amorphous-state HfF4, ligand transfer F* + SiCl3(CH3) → Cl* + SiFCl2(CH3), which hands Cl to a top Hf atom (originally bonded to 6 F), 1.39 nm² cell | r²SCAN+rVV10 (remark: one site of one small amorphous model) | Cl-Hf distance at the transition state (a bond that the reaction forms) 2.50 Å | Si-F distance at the transition state (a bond that the reaction forms) 1.89 Å | Si-Cl distance at the transition state (a bond that the reaction breaks) 2.45 Å | F-Hf distance at the transition state (a bond that the reaction breaks) 2.07 Å | lower bound on the transition state's imaginary frequency 90 cm-1